DFT results

| crystal | system | theory | remark | result |
|---|---|---|---|---|
| adsorbed H₂O on Rh(211) with preadsorbed CH₂CHCH₂ at 2.8 per nm² | supercell area of 1.07 nm² | r2SCAN+rVV10//rev-vdW-DF2 | the same calculation in rev-vdW-DF2 missed its lab check on clean surfaces; the slab's lower magnetic state isn't used | adsorption energy E_ads (negative = bound) -0.61 eV; adsorption energy difference from the bare surface (positive if weaker) 0.18 eV |
| CH₃CH(CH₃)OH/Ru(0001) (methylcyclopentadienyl precoverage 1.9 nm⁻²) | supercell area of 1.59 nm² | r2SCAN+rVV10//rev-vdW-DF2 | the same calculation in rev-vdW-DF2 missed its lab check on clean surfaces | adsorption energy E_ads (negative = bound) -0.96 eV |
| PH₃ on GaN(0001) covered by F at three-quarters of a monolayer, counted per top Ga atom | molecular adsorption, coverage 0.95 nm⁻² | RPBE-D3//r2SCAN+rVV10 | not checked against measurements; the slab has an unscreened polarization field; a bond of the surface opens | adsorption energy (negative if bound) -1.76 eV |
| Zr(NEtMe)4 adsorbed on β-Si3N4(0001) with 6.0 OH and 6.0 NH per nm² | molecular adsorption, coverage 0.67 nm⁻² | rev-vdW-DF2//r2SCAN+rVV10 | not checked against measurements; the surface is metastable, as it has a lower form; at best metastable, as a reacted form is lower in r2SCAN+rVV10 | adsorption energy (negative if bound) -0.82 eV |
| NO on Si-precovered (15.6 nm⁻²), Si-terminated NiSi₂(111) | supercell area of 1.15 nm² | optB88-vdW//rev-vdW-DF2 | the same calculation in rev-vdW-DF2 missed its lab check on clean surfaces; the surface itself rearranges | adsorption energy E_ads (negative = bound) -1.79 eV; adsorption energy difference from the bare surface (positive if weaker) -0.02 eV |
| AlH3(N(CH3)3) adsorbed on Al-terminated RuAl(100) precovered with 3.1 (Cp) per nm² | supercell area of 1.61 nm² | rev-vdW-DF2 | this method missed its lab check on clean surfaces | adsorption energy E_ads (negative = bound) -1.20 eV |
| SiMe3(NHSiMe3) adsorbed on chlorinated rutile TiO2(110), with 2.6 terminal Cl and 2.6 bridging Cl per nm² | molecular adsorption, coverage 0.87 nm⁻² | HSE06-D3//r2SCAN+rVV10 | not checked against measurements; depends on the slab's thickness | adsorption energy (negative if bound) -1.12 eV |
| Co(iPr-dad)2 adsorbed on Si-terminated CoSi2(111) precovered with 2.0 N(CH3)2 per nm² | 1.49 nm² cell, iPr-dad: 1,4-diisopropyl-1,4-diazabutadiene | RPBE//rev-vdW-DF2 | the same calculation in rev-vdW-DF2 missed its lab check on clean surfaces | adsorption energy E_ads (negative = bound) 1.04 eV; adsorption energy difference from the bare surface (positive if weaker) 0.64 eV |
| trisilylamine adsorbed on α-cristobalite SiO2(101) with 4.9 Si-CH3 per nm² | molecular adsorption, coverage 0.61 nm⁻² | ωB97M-V//r2SCAN+rVV10 | not checked against measurements | adsorption energy (negative if bound) -0.42 eV |
| H₂ on the fully Si–Cl terminated Si(111) surface | molecular adsorption, coverage 0.87 nm⁻² | HSE06-D3//r2SCAN+rVV10 | not checked against measurements | adsorption energy (negative if bound) -0.05 eV |
| amorphous HfO₂ with 6.7 F per nm², with adsorbed MoF₆ | molecular adsorption, coverage 0.84 nm⁻² | rev-vdW-DF2//r2SCAN+rVV10 | not checked against measurements; one small patch, and a learned potential made the glass; the surface is metastable, as it has a lower form; a bond of the surface opens | adsorption energy (negative if bound) -1.06 eV |